{"formula": "In2SeS", "sg": "#160", "case": "2D sheet, 1L", "xc": "PBE0@PBE", "remark": "doubtful", "E_vac − E_VBM [eV]": 7.1}
{"formula": "O3-type NaCrS2", "case": "(11-20) surface, 7.1 Å thin film", "xc": "DFT (PBEsol)", "E_vac − E_VBM [eV]": 4.0}
{"formula": "Al3As2Sb", "sg": "#44", "case": "(010) surface, 12.5 Å thin film", "xc": "PW91", "E_vac − E_VBM [eV]": 4.9}
{"formula": "CdIn2Se4", "sg": "#121", "case": "(101) surface, 5.3 Å thin film", "xc": "revTPSS", "E_vac − E_VBM [eV]": 5.9}
{"formula": "CuPt-ordered InGaSb2", "sg": "#160", "case": "(11-20) surface, 8.9 Å thin film", "xc": "DFT (PBEsol)", "E_vac − E_VBM [eV]": 4.6}
{"formula": "HgTe", "case": "(110) surface slab, thickness of about 7 Å, with substitution of the outermost Te by Se", "xc": "DFT-LDA", "E_vac − E_VBM [eV]": 5.6}
{"formula": "Al2TeSe", "sg": "R3m", "case": "sheet, 2 layers", "xc": "r2SCAN+rVV10", "remark": "doubtful", "E_vac − E_VBM [eV]": 5.4}
{"formula": "BN", "sg": "P-6m2", "case": "sheet, 2 layers", "xc": "rev-vdW-DF2", "remark": "doubtful", "E_vac − E_VBM [eV]": 6.0}